Task: estimate the r2SCAN+rVV10 result for the etch step (*O)Si(CH3)3 + HCl(g) + H2O(g) → (*O)SiCl(CH3)2 + CH4(g) + H2O(g) (HCl replacing CH3, with H2O as the proton's relay) on α-cristobalite SiO2(101) with 2.4 OSiMe3 and 2.4 OH per nm² (1.63 nm² cell).
Answer: length of the new Si-Cl bond in the product 2.07 Å

Task: estimate the rev-vdW-DF2 result for the OH* adlayer on ε-TaN(10-11) (N termination) (supercell area of 1.12 nm²) (remark: not checked against measurements).
Answer: mean formation energy per adsorbate (0.9 per nm², against H2O(g) and H2(g)) -2.15 eV, mean formation energy per adsorbate (3.6 per nm², against H2O(g) and H2(g)) -2.14 eV, mean formation energy per adsorbate (5.4 per nm², against H2O(g) and H2(g)) -1.93 eV, mean formation energy per adsorbate (7.1 per nm², against H2O(g) and H2(g)) -1.83 eV, mean formation energy per adsorbate (8.9 per nm², against H2O(g) and H2(g)) -1.73 eV and mean formation energy per adsorbate (10.7 per nm², against H2O(g) and H2(g)) -1.57 eV

Task: estimate the B2GP-PLYP-D3(BJ)//ωB97X-D3(BJ) result for gaseous TiCl3(NCO) (name: trichloro(isocyanato)titanium) (remark: not checked against measurements).
Answer: vertical ionization energy 11.46 eV, adiabatic ionization energy 11.01 eV, vertical electron affinity 2.07 eV, adiabatic electron affinity 2.68 eV and anion vertical detachment energy 3.14 eV

Q: What does ωB97M-V//ωB97X-D3(BJ) give for the gas-phase dissociation InMe2(NH2)⁺ → InMe2 + NH2⁺ (remark: not checked against measurements)?
A: The dissociation energy at 0 K is 6.35 eV.

Q: What does transition-state theory on r2SCAN+rVV10 give for MoO2Cl2 adsorbed on a full inhibitor layer of bis(dimethylamino)dimethylsilane (bound by SiMe2(NMe2)2 + H* → SiC4H12N* + C2H7N; 2.3 per nm²), less one molecule per cell, on m-ZrO2(-111) hydroxylated with 4.5 bridging OH nm⁻² (10 Pa gas pressure, 1.33 nm² cell) (remark: not checked against measurements; with estimated vibrations)?
A: The log10 of the equilibrium fractional coverage by the intact molecule, ignoring reactions (400 °C) is 0.0.

Task: estimate the scalar-relativistic MP2 result for a single gas-phase pair of neutral Zr and Nb atoms (lowest-energy state found, with respect to the isolated atoms) (remark: not checked against measurements).
Answer: interaction energy (1 Å apart) 189.3 eV, interaction energy (1.1 Å apart) 115.8 eV, interaction energy (1.2 Å apart) 70.37 eV, interaction energy (1.3 Å apart) 41.17 eV and interaction energy (1.4 Å apart) 22.52 eV

Task: estimate the PBEsol at r2SCAN's lattice result for the H–N complex (H_i–N_i) in 2H-AlN (charge -2, Cs symmetry, local vibrational mode: the 3rd highest of 4).
Answer: harmonic wavenumber (72-site cell, one k-point) 1131 cm-1

Task: estimate the RPBE ΔSCF on r2SCAN+rVV10 geometries result for a C atom (bonded to 3 C) of intact adsorbed Pt(MeCp)Me3 on Ru(0001) surface with a 1/4 ML p(2×2) oxygen adlayer in hcp hollow sites (adsorbate coverage of 0.99 per nm²) (remark: not checked against measurements; partly dissociated, with a bond stretched by over 18%).
Answer: core-level C 1s binding-energy shift (relative to C bonded to 3 C and Pt in gaseous Pt(MeCp)Me3, after adding the adsorbate-free surface's work function) -1.74 eV